Simulation summary

- wet-chemical oxidation by aqueous HO₂⁻ of the Ge-H bond in Ge(GeH₃)₂(OH)-H (cluster model for germanium), microsolvated by 3 additional waters, 1 mol/L etchant, concerted oxidation: ωB97M-V/SMD//B3LYP-D4 (remark: this method missed its lab check; probably too high, as this functional overestimates saddles with a long O-O bond) electronic energy of the transition state relative to the separated reactants (Ge-O forms, H-O forms, Ge-H breaks, O-O breaks and H transfer) 63.5 kJ/mol